Simulation summary

With LAK on r2SCAN geometries, we obtain for an H atom (neighbours Zn at 1.71 Å (which has 3 O), Zn at 1.85 Å (4 O); nearest O at 2.50 and 2.57 Å) with the most spin in its sphere at interstitial H (charge 0; as H on metal; nearest metals Zn at 1.7 Å, Zn at 1.9 Å, In at 2.7 Å, Ga at 2.9 Å and Ga at 3.1 Å) in a-InGaZnO4 model prepared by cooling at 270 K/ps (remark: a learned potential made the glass; the structure isn't a minimum in HSE06; this form is never the stable one in HSE06) a s-channel spin population in the atom's projector augmented-wave sphere of 0.159 electrons.